Simulation summary

Ni_W + H adatom pair in a suspended 2H-WS₂ monolayer / HSE (remark: such sites, shapes and spins missed their lab check) / Bader charge of the Ni atom in charge state 0: 0.62 e / d(H–S) to the nearest neighbour at q = 0: 1.35 angstrom / h_H above the outer atomic plane (q = 0): 1.11 angstrom / Bader charge of the H atom in charge state 0: 0.01 e / d(Ni–S) to the nearest neighbour at q = -1: 2.20 angstrom / Bader charge of the Ni atom in charge state -1: 0.53 e
monoclinic arsenic triselenide, Ni_As, Wyckoff position 4e, coordinated by 3 Se at 2.42 Å on average / r²SCAN+rVV10 / Q_Bader(Ni), q = 0: 0.57 e / Q_Bader(Ni), q = -1: 0.63 e / Q_Bader(Ni), q = -3: 0.31 e